DFT results

SrOsAl4 (Pmma) was studied in r2SCAN, where its density equals 5.28 g/cm³, its energy above competing phases equals 81 meV/atom, its cohesive energy equals 4.43 eV/atom and its states at Fermi level equals 0.47 per eV per atom. Within r²SCAN+rVV10, InS (Cm) is found to have a density of 4.65 g/cm³, an energy above competing phases of 36 meV/atom and a cohesive energy of 3.52 eV/atom. In the lab, InS (Pnnm) shows a density of 5.18 g/cm³. Within r²SCAN+D4, Ag7RhC32N24 (P1) is found to have a density of 2.69 g/cm³ and an energy above competing phases of 518 meV/atom. LiCa7Mn8Te8O48 (P312) was studied in r²SCAN+U, where its density equals 4.71 g/cm³, its energy above competing phases equals 22 meV/atom and its states at Fermi level equals 0.23 per eV per atom. Within r2SCAN, FeAl2B2 (P4/mbm) is found to have a density of 4.58 g/cm³, an energy above competing phases of 68 meV/atom, a cohesive energy of 4.97 eV/atom and a states at Fermi level of 0.30 per eV per atom. Within PBEsol, Ti3AlSnB3 (P-6m2) is found to have a density of 5.18 g/cm³, an energy above competing phases of 63 meV/atom and a states at Fermi level of 0.29 per eV per atom. 6H-perovskite Ba3TiIr2O9 was studied in r2SCAN, where its density equals 8.16 g/cm³, its energy above competing phases equals -5 meV/atom, its cohesive energy equals 5.75 eV/atom and its states at Fermi level equals 0.26 per eV per atom. Within r²SCAN+rVV10, CsAgHg2Si2Te6 (P2/c) is found to have a density of 5.57 g/cm³, an energy above competing phases of 23 meV/atom and a cohesive energy of 2.81 eV/atom.